With r2SCAN meta-GGA, we obtain for Hf2Pd2Al (space group P4/mbm) a σ_abs/V for a small spherical nanoparticle in water at λ = 400–700 nm of 15 μm²/μm³ and a σ_abs/V for a small spherical nanoparticle in water at λ = 700–1350 nm of 4.2 μm²/μm³.
With r2SCAN+rVV10, we obtain for rhombohedral TaSeS (space group #160) a σ_abs/V for a small spherical nanoparticle in water at λ = 400–700 nm of 5.5 μm²/μm³ and a σ_abs/V for a small spherical nanoparticle in water at λ = 700–1350 nm of 2.5 μm²/μm³.
With r2SCAN meta-GGA, we obtain for orthorhombic intermetallic Ag3Cd4 (space group #71) a σ_abs/V for a small spherical nanoparticle in water at λ = 400–700 nm of 13 μm²/μm³ and a σ_abs/V for a small spherical nanoparticle in water at λ = 700–1350 nm of 2.7 μm²/μm³.
Calculations on tetragonal intermetallic Zr4FeRh (space group #97) with r2SCAN meta-GGA yield a σ_abs/V for a small spherical nanoparticle in water at λ = 400–700 nm of 15 μm²/μm³ and a σ_abs/V for a small spherical nanoparticle in water at λ = 700–1350 nm of 3.8 μm²/μm³.
With r2SCAN meta-GGA, we obtain for Ti2Co3Si2 (space group R3m) a σ_abs/V for a small spherical nanoparticle in water at λ = 400–700 nm of 7.1 μm²/μm³ and a σ_abs/V for a small spherical nanoparticle in water at λ = 700–1350 nm of 2.2 μm²/μm³.
Calculations on hexagonal intermetallic Y2Fe3Ru (space group #194) with r2SCAN meta-GGA yield a σ_abs/V for a small spherical nanoparticle in water at λ = 400–700 nm of 14 μm²/μm³ and a σ_abs/V for a small spherical nanoparticle in water at λ = 700–1350 nm of 4.4 μm²/μm³.
Calculations on A15 Nb3Sb with r2SCAN meta-GGA yield a σ_abs/V for a small spherical nanoparticle in water at λ = 400–700 nm of 9.9 μm²/μm³ and a σ_abs/V for a small spherical nanoparticle in water at λ = 700–1350 nm of 3.6 μm²/μm³.
With r2SCAN meta-GGA, we obtain for orthorhombic intermetallic CuAu6Zn5 (space group #65) a σ_abs/V for a small spherical nanoparticle in water at λ = 400–700 nm of 20 μm²/μm³ and a σ_abs/V for a small spherical nanoparticle in water at λ = 700–1350 nm of 0.86 μm²/μm³.